| crystal | space group | system | method | result |
|---|---|---|---|---|
| orthorhombic Pr2SeS2 | Pnma, No. 62 | temperature: 300, doping: 20 | a constant relaxation time in r2SCAN | Seebeck coefficient with 10²⁰ electrons per cm³ at 300 K from the bands alone -66 μV/K; Seebeck coefficient with 10²⁰ holes per cm³ at 300 K from the bands alone 144 μV/K |
| KZr2N3 | P-3m1 | temperature: 300, doping: 20 | a constant relaxation time in r2SCAN with spin-orbit coupling | Seebeck coefficient with 10²⁰ electrons per cm³ at 300 K from the bands alone -186 μV/K; Seebeck coefficient with 10²⁰ holes per cm³ at 300 K from the bands alone 236 μV/K |
| trigonal Sn2CaTe3 | P-3m1, No. 164 | temperature: 300, doping: 20 | a constant relaxation time in r2SCAN | Seebeck coefficient with 10²⁰ electrons per cm³ at 300 K from the bands alone -107 μV/K; Seebeck coefficient with 10²⁰ holes per cm³ at 300 K from the bands alone 43 μV/K |
| orthorhombic CdMg2Sb2 | Ibca, No. 73 | temperature: 300, doping: 20 | a constant relaxation time in r2SCAN with spin-orbit coupling | Seebeck coefficient with 10²⁰ electrons per cm³ at 300 K from the bands alone -61 μV/K; Seebeck coefficient with 10²⁰ holes per cm³ at 300 K from the bands alone 110 μV/K |
| hexagonal NbInN2 | P63/mmc, No. 194 | temperature: 300, doping: 20 | a constant relaxation time in r2SCAN with spin-orbit coupling | Seebeck coefficient with 10²⁰ electrons per cm³ at 300 K from the bands alone -158 μV/K; Seebeck coefficient with 10²⁰ holes per cm³ at 300 K from the bands alone 113 μV/K |
| trigonal Al4HfC4 | P-3m1, No. 164 | temperature: 300, bands: hse06, doping: 20 | Boltzmann transport at a constant relaxation time (r2SCAN's bands fitted to HSE06's, with spin-orbit coupling) | Seebeck coefficient with 10²⁰ electrons per cm³ at 300 K from the bands alone -150 μV/K; conductivity mass with 10²⁰ electrons per cm³ at 300 K 0.38 mₑ; complexity factor with 10²⁰ electrons per cm³ at 300 K 6.5; peak power factor with electrons at 300 K for 10 fs 17.4 μW/(cm K²); peak power factor with electrons at 300 K for 10 fs along the best axis 26.2 μW/(cm K²); ratio of the best axis's peak power factor with electrons at 300 K to the worst axis's at that doping 43.4 |